H-covered diamond(111), neutral N atom on C's site, 0.88 nm² cell / HSE06-D3(BJ)//r2SCAN+rVV10 (remark: r2SCAN+rVV10 missed its lab check; a carrier lies partly on the slab's underside; a state is metallic, and so sensitive to the k-mesh; its electronic state is in doubt; may include the trapping of the dopant's carrier) / segregation energy from the eighth atomic layer to the top atomic layer, with that site's H gone to the gas as ½ H2 (negative if favourable) -2.96 eV